Simulation summary

* amorphous InGaZnO4, In atom (neighbours O at 2.12, 2.26 and 2.49 Å; H at 1.88 Å; nearest metal Ga at 2.87 Å; 1.88 Å from the defect) with the most spin in its sphere at an O vacancy with one H 2.7 Å away (charge 0; as H on metal; the missing O was bonded to 1 In, 1 Ga and 1 Zn; the metals nearest to the vacant site are In at 2.0 Å, Zn at 2.1 Å, Zn at 2.3 Å, Zn at 3.1 Å and In at 3.2 Å): DFT (r2SCAN) (remark: not checked against measurements; a learned potential made the glass; the structure isn't a minimum in HSE06; it may ionize in a larger cell; this method's Ga and In couplings were 30 to 70% too small in two measured radicals; the isotropic part lacks core polarization; this form is never the stable one in HSE06) isotropic hyperfine parameter a for In-115 4629 MHz, ¹¹⁵In HFCC (smallest-magnitude principal component) 4565 MHz, principal ¹¹⁵In hyperfine coupling constant of intermediate magnitude 4572 MHz, ¹¹⁵In hyperfine coupling tensor principal component (largest in magnitude) 4750 MHz